Simulation summary

Compound, Space group, Method, Spectral reflectance R(λ) at 450 nm [%], Spectral reflectance R(λ) at 550 nm [%], Spectral reflectance R(λ) at 633 nm [%], Spectral reflectance R(λ) at 650 nm [%]
tetragonal ScPd₂In₇, I4/mmm, r2SCAN, 64, 65, 67, 67
trigonal Rb₂Hg₇, P3̄m1, r2SCAN, 46, 36, 27, 26
SrPd2Al5, Immm, r2SCAN, 57, 53, 56, 56
hexagonal TiPdGe, P6̄2m, r2SCAN, 47, 51, 49, 51
Zr₂CS MAX phase, -, r2SCAN, 38, 43, 48, 49
CsEuS2, R-3m, r2SCAN+rVV10, 16, 13, 13, 13
monoclinic Nb₃WB₄, Pm, r2SCAN, 49, 51, 52, 52
La4As3Te, Pmmm, r2SCAN+rVV10, 32, 32, 32, 32
tetragonal Ca₂Pt₄ZnSi₃, P4̄m2, r2SCAN, 48, 55, 63, 64
rhombohedral Pt₂S₃, R3̄m, r2SCAN+rVV10, 48, 50, 49, 48
Y10Ga3Te3, P-62m, r2SCAN, 41, 49, 46, 46
monoclinic BaNi₂In₂, C2/m, r2SCAN, 46, 55, 58, 58